Calculated properties

* B2CNi2Th (space group I4/mmm): r²SCAN superconducting Tc (mu* = 0.10) 9.7 K, superconducting Tc (mu* = 0.16) 5.4 K
* NSi3Zr5 (space group P6_3/mcm): r²SCAN superconducting Tc (mu* = 0.10) 1.0 K, superconducting Tc (mu* = 0.16) 0.23 K
* CrB-type CaSi (space group Cmcm): r²SCAN superconducting Tc (mu* = 0.10) 0.00 K, superconducting Tc (mu* = 0.16) 0.00 K
* intermetallic CaAuIn2 (space group Cmcm): PBEsol + spin-orbit coupling superconducting Tc (mu* = 0.10) 0.00 K, superconducting Tc (mu* = 0.16) 0.00 K
* ZrCuGe2 (space group P4/nmm): r²SCAN superconducting Tc (mu* = 0.10) 1.4 K, superconducting Tc (mu* = 0.16) 0.27 K
* intermetallic LaPtSn (space group P-62m): r²SCAN superconducting Tc (mu* = 0.10) 0.00 K, superconducting Tc (mu* = 0.16) 0.00 K
* intermetallic La2Cu2In (space group P4/mbm): r²SCAN superconducting Tc (mu* = 0.10) 2.8 K, superconducting Tc (mu* = 0.16) 1.4 K
* tin tantalum sulfide (SnTa3S6) (space group P6_3/mcm): r²SCAN superconducting Tc (mu* = 0.10) 0.49 K, superconducting Tc (mu* = 0.16) 0.00 K
* intermetallic YTiPt6 (space group P4/mmm): r²SCAN superconducting Tc (mu* = 0.10) 0.00 K, superconducting Tc (mu* = 0.16) 0.00 K
* Zr3PtCu2Al3 (space group P-62m): r²SCAN superconducting Tc (mu* = 0.10) 0.00 K, superconducting Tc (mu* = 0.16) 0.00 K
* D019 Ir3W (space group P6_3/mmc): r²SCAN superconducting Tc (mu* = 0.10) 0.89 K, superconducting Tc (mu* = 0.16) 0.12 K
* Sc8As4S3 (space group C2/m): r²SCAN superconducting Tc (mu* = 0.10) 0.16 K, superconducting Tc (mu* = 0.16) 0.00 K